First-principles data

## wurtzite GaN (space group P63mc), W on Ga's site, charge +2, spin 1/2, about Cs symmetry, nucleus: W with 4 N at 1.91 to 1.94 Å, part of the defect and with the most spin
DD-PBE0 on HSE06 geometries results
remark: transition-metal guests' couplings missed their lab check; the orbital term is left out, and may be large; the isotropic part lacks core polarization
b(¹⁸³W) (hyperfine tensor with A∥ = a + 2b): 28.3 MHz